DFT results

HfO<sub>2</sub>/GaAs(110) interface with a nearby oxygen vacancy, depth 4.2 Å into a-HfO<sub>2</sub> above interface 1, the upper GaAs(110) face, bonded to 4 Hf by DFT-HSE06 (remark: one site in one model; this method missed its lab check) => Fermi contact coupling of 177Hf at the atom carrying the most spin, charge state +1 328.2 MHz